Sn₂Mo₂SSe₇ in P3m1, trigonal by r2SCAN+rVV10 → energy of formation -0.4 eV/atom
NbTiCN in P2/m, monoclinic by DFT (PBEsol) → energy of formation -1.2 eV/atom
ScNaTe₂ in P4̄2₁m, tetragonal by DFT-LDA → energy of formation -1.1 eV/atom
RhAl₃ in Pmmn, orthorhombic by DFT (PBEsol) → energy of formation -0.6 eV/atom
Al₂Co₃RhNi₂ in Fmmm, orthorhombic by PET-OMat-S (machine-learned potential) → energy of formation -0.3 eV/atom
TaNbCo6 in Fm-3m by HSE06 hybrid DFT → energy of formation 0.3 eV/atom
Ga₂S₂Se in Cc, monoclinic by PET-OMat-S (machine-learned potential) → energy of formation -0.6 eV/atom
ZrWGeS₆ in P3m1, trigonal by TPSS (remark: doubtful: it includes the strain energy of another functional's geometry) → energy of formation -0.7 eV/atom